Calculated properties

compound	space group	case	functional	remark	result
bixbyite In2O3	Ia-3	N on O's site next to N on O's site, charge +2, spin 1, about C2 symmetry, nucleus: O with 4 In at 2.16 to 2.23 Å, 2.83 Å from the atom with the most spin, mean of 2 alike	HSE06	-	p contribution to the site's PAW-sphere spin magnetisation 0.020 electrons
OH adsorbed on fluorinated bixbyite Y$_{2}$O$_{3}$(111) with 9.3 F per nm²	-	not dissociated, surface concentration 0.52E14 cm-2	r²SCAN+rVV10	a self-trapped state could be lower; the gap nearly closes, so it's sensitive to the cell and method; one of several forms of this termination; a bond of the surface opens	deformation energy of the surface 3.10 eV; adsorbate distortion energy 0.01 eV; ΔE$_{int}$ of the deformed adsorbate and slab -4.63 eV; nonlocal dispersion contribution to the adsorption energy -0.10 eV; ΔZPE of adsorption 0.15 eV; highest harmonic vibrational frequency of the adsorbate 3597 cm⁻¹
wurtzite GaN	P6$_{3}$mc, No. 186	Fe on the Ga site next to Li on the Ga site, charge -2, spin 5/2, about Cs symmetry, nucleus: Ga with 4 N at 1.88 to 1.98 Å, 3.15 Å from the atom with the most spin, mean of 2 alike	HSE06	the isotropic part lacks core polarization	gallium-69 contact hyperfine constant 5.88 MHz; axial hyperfine coupling constant b of ⁶⁹Ga (with A∥ = a + 2b) 0.84 MHz
amorphous InGaZnO4 (cooled at 3 K/ps)	-	O atom (neighbours Ga at 1.84 Å (which has 4 O), Zn at 1.94 Å (3 O), In at 2.19 Å (5 O), In at 2.50 Å (5 O); H at 2.25 Å; 2.25 Å from the defect) at an O vacancy holding one H (charge -1; as H on metal; the missing O was bonded to 2 In and 1 Zn; nearest metals In at 1.8 Å, In at 1.9 Å, Zn at 2.2 Å, Ga at 3.3 Å and Zn at 3.5 Å)	HSE06 ΔSCF on r²SCAN geometries	not checked against measurements; a learned potential made the glass; it may ionize in a larger cell; metals trap two of the electrons, and in HSE06 such forms are almost never as stable as charge +1; without the cell's charged background, about 0.2 eV higher per unit of positive charge	ΔE$_{B}$(O 1s) with respect to the pristine-film O average -0.28 eV
O diffusing outward at the Pt(111) surface	-	O_sub → O_ads between lowest-energy sites, starting depth ≤ 2.15 Å, weakest-bound of 7 adatoms per cell (14.8 nm⁻²), the rest coadsorbed	r²SCAN+rVV10 on rescaled rev-vdW-DF2 geometries	not checked against measurements; a host atom moved far off its site; metastable, as a structure with a displaced host atom lies lower; the saddle leads to a state with a displaced host atom; not the effective barrier, as the route passes a lower minimum that would trap the atom	saddle-point energy relative to the initial site, ZPE not included 1.51 eV
C substituting for O, with H added, near the a-Al$_{2}$O$_{3}$/a-InGaZn$_{4}$O$_{7}$ interface	-	0.3 angstroms inside the Al$_{2}$O$_{3}$ (amorphous) from interface 1	HSE06	one site in one model; a metastable level; this method missed its lab check	+2/+1 trap level above the valence band edge of amorphous InGaZn$_{4}$O$_{7}$ 1.41 eV; 0/-1 trap level above the valence band edge of amorphous InGaZn$_{4}$O$_{7}$ 1.74 eV
gaseous Rh(NH2)(OAc)2	-	name: bis(acetato)(amido)rhodium	binary-encounter-Bethe (BEB) theory on Hartree-Fock orbitals with an ωB97M-V threshold	not checked against measurements; its ionization threshold is unsure	electron-impact ionisation rate coefficient for Maxwellian electrons at kT = 2 eV 3.2e-16 m³/s
amorphous Si$_{3}$N$_{4}$ functionalized with NH$_{2}$ (4.3/nm²) and NH (4.3/nm²)	-	etch step (*N)2Si(OH)2 + H2O(g) + H2O(g) → (*N)Si(OH)3 + *NH + H2O(g) (H2O breaking the Si-N back bond, with a second H2O as the proton's relay; once the site has reacted with 1 H2O), at the Si atom initially bonded to two O (1.65, 1.66 Å) and two N (1.74, 1.74 Å), 1.74 Å bond cleaved, 1.16 nm² surface cell	r²SCAN+rVV10	its edge-sharing tetrahedra may be unusually reactive; one patch of a glass that a learned potential made; one site of one small amorphous model; the surface is metastable, as it has a lower form	vacuum-referenced energy of the slab's highest occupied state after reaction and desorption of any volatile product -4.54 eV; E$_{LUMO}$ − E$_{vac}$ of the slab (after the step, any gaseous product desorbed) -0.85 eV; post-reaction outward dipole of the simulation cell minus that of the pre-reaction surface (any gas-phase product excluded) -0.01 e Å
amorphous phase of In-Ga-Zn-O with 10:1:1 cation stoichiometry	-	O atom (bonded to 3 In; 3.35 Å from the defect) at interstitial H (charge -1; as H on metal; nearest metals In at 1.9 Å, In at 2.0 Å, Zn at 2.5 Å, In at 3.0 Å and In at 3.6 Å)	r2SCAN	not checked against measurements; a learned potential made the glass; usually not the lowest form at this charge; without the cell's charged background, about 0.2 eV higher per unit of positive charge; with the core hole its sign may differ	initial-state O 1s core-level binding energy shift relative to the O average in the defect-free film -0.22 eV; O 1s binding energy shift without final-state effects, relative to the same atom in the absence of the defect -0.17 eV
cleavage by aqueous HF of the W–N bond in a WO$_{2}$(OH)-NHWO$_{2}$OH cluster modeling the oxidized surface of tungsten nitride	-	plus 3 explicit H2O, etchant conc. 1 M, route beginning with attachment of the incoming group to the metal	LC-ωPBE-D3(BJ)/SMD//B3LYP-D4	this method missed its lab check; in ωB97M-V/SMD it lies below a neighboring minimum, so is no barrier from that side; includes the metal's uptake of water; the metal may hold too few waters; forms with a further bridge, which can be much lower, were left out	Gibbs energy of the W–N cleavage/H-transfer transition state TS2 at 25 °C relative to the reactants at infinite separation -35.6 kJ/mol
α-quartz SiO$_{2}$	P3$_{2}$21, No. 154	F on the O site next to Hf on the Si site, total spin moment of 1 μB in the 0 charge state and 0 μB in the -1 charge state, with a metastable structure in the 0 charge state	DD-r²SCAN + one-dimensional multiphonon theory with HSE06 coupling	one charge is never the lowest (negative U); it has rearranged away from the named sites; one vibration describes it poorly; depends on where the coupling is taken; such values missed their lab check badly, and real capture can be far faster	direct nonradiative multiphonon electron capture cross section at T = 300 K, initial charge state 0 1.4e-16 cm²
Ga dangling bond with three N back-bonds and added SH near the Si$_{3}$N$_{4}$ interface on the polar faces of GaN	-	depth 0.6 Å in the GaN, Ga-polar (0001) face against Si$_{3}$N$_{4}$, interface 1	r2SCAN	one site in one model; the site was built around H, so may be tight; a lower structure may be missing; a nearby site is lower; a lower state of another sort isn't counted; not checked against measurements	binding energy (positive if bound) relative to a free SH radical, charge +1 before and after -0.06 eV
TiSi$_{2}$	P6$_{2}$22, No. 180	C40-type structure, tensile axis [2$\bar{1}$$\bar{1}$0], uniaxial stress state	RPBE	the same calculation in r2SCAN missed its lab check	ideal tensile strength (ITS, first local maximum in true stress) 22.5 GPa
surface reaction CHCHCCH* + O* ⟶ CHCCHC* + OH* on the Ir(100) slab	-	-	RPBE//rev-vdW-DF2	-	activation energy relative to the separately adsorbed reactants 1.05 eV
amorphous In$_{3}$GaZn$_{2}$O$_{8}$ capped with amorphous Al$_{2}$O$_{3}$	-	O atom (bonded to 3 Al at 1.77 to 1.94 Å; 2.4 Å from the defect's centre; 4.5 Å into the amorphous Al2O3 from the interface) at an O vacancy (charge +2; 3.3 Å into the amorphous Al2O3 from the interface) in a stack	HSE06 ΔSCF	atoms' shifts narrowly missed their lab check; one small model of the interface; includes a wider rearrangement of the stack	defect-induced shift in the O 1s binding energy of the same atom 1.22 eV
a-Ga-Zn-O (cation ratio Ga:Zn = 1:5)	-	Zn atom (neighbours O at 1.94, 1.98 and 2.03 Å; H at 1.68 Å; nearest metal Zn at 2.90 Å; 1.68 Å from the defect) at an O vacancy holding two H (charge 0; as two H on metals; the missing O was bonded to 4 Zn; nearest metals Zn at 2.0 Å, Zn at 2.1 Å, Zn at 2.4 Å, Zn at 2.8 Å and Zn at 2.9 Å)	LAK on r²SCAN geometries	such values missed their lab check; a learned potential made the glass; includes a lasting rearrangement of the glass	C_Q(⁶⁷Zn) -16.5 MHz; EFG asymmetry parameter η 0.35
HfSiO4	I41/amd	La on Hf's site next to La on Hf's site, charge 0, spin 1, about C1 symmetry	PBEsol on HSE06 geometries	the defect's images may have set the spin's place	sum of Hf atomic spin populations -0.02 electrons; sum of La atomic spin populations 0.04 electrons; sum of O atomic spin populations 2.00 electrons; sum of Si atomic spin populations -0.02 electrons
F-43m AlSb with [O_Sb] = 1.1×10²¹ cm⁻³ (6.25% of Sb sites)	-	neutral dopant array, unrelaxed cell (undoped r2SCAN+rVV10 lattice), site symmetry 3m, SOC off	TASK on r²SCAN geometries	not checked against measurements; other states lie between the host-like edges	calculated energy gap change due to doping, between the band edges of host character 0.026 eV
ZrSiO$_{4}$	I4$_{1}$/amd, No. 141	Y on the Zr site, charge -1, atom: O with 1 Si at 1.61 Å, 1 Zr at 2.19 Å and 1 Y at 2.23 Å, 2.2 Å from the defect	PBEsol ΔSCF on r²SCAN geometries	such values missed their lab check	O 1s core-level binding energy shift from the defect-free crystal -0.57 eV
zinc-blende SiC	-	Au on the Si site, 3C polytype, charge -1, spin 1, about C3v symmetry, nucleus: Si with 4 C at 1.82 to 1.90 Å, 3.06 Å from the atom with the most spin, mean of 3 alike	HSE06	the ground state is unsure; the isotropic part lacks core polarization	smallest-magnitude principal value of the ²⁹Si hyperfine tensor -5.59 MHz; middle principal silicon-29 HFC value by magnitude -5.68 MHz; largest-magnitude principal component of A(²⁹Si) -7.10 MHz
Ge(111), H-capped at every top Ge atom, with Br in place of 2.4 H per nm²	-	lateral cell area of 1.25 nm²	r²SCAN+rVV10	from a provisional projection	mean ICOHP per Br-Ge bond, added Br with 1 Ge neighbors -5.38 eV; mean BO(Br–Ge) by ICOBI, added Br bonded to 1 Ge 0.87
rhombohedral LaAlO$_{3}$	R$\bar{3}$c, No. 167	Mn on the Al site, total magnetization (μB): 4 for q = 0, 5 for q = -1	HSE06	such barriers missed their lab check, and real ones can be far lower	Marcus barrier height for electron trapping at the defect with charge 0 0.04 eV; ΔE$_{b}$ for h⁺ capture (Marcus), initial charge state -1 0.74 eV
ferroelectric orthorhombic HfO$_{2}$	-	Ti on the Hf site, charge +2, spin 1, about C1 symmetry, nucleus: O with 1 Ti at 1.91 Å and 2 Hf at 2.23 to 2.54 Å, 2.78 Å from the atom with the most spin	r²SCAN on HSE06 geometries	a lower, rearranged state exists; the electron may be partly the host's own	oxygen-17 quadrupole coupling constant (QCC) -6.55 MHz; net spin within the atom's Voronoi cell 0.460 electrons
CuAu-I ordered InGaAs2	P-4m2	Sn on In's site next to a vacancy of Ga, In and Ga in alternate (001) planes (the real alloy is mostly random), charge -2, atom: As with 1 Ga at 2.42 Å and 2 In at 2.60 Å, 2.2 Å from the defect	HSE06 ΔSCF on r²SCAN geometries	such values missed their lab check; one k-point can split like atoms by about 0.3 eV	As 3d core-level binding energy shift from the defect-free crystal -1.04 eV